Simulation summary

intermetallic Sc2Ru3In(100) slab in Cmmm, 6.6 Å film
functional: PBEsol
surface energy γ: 2.1 J/m²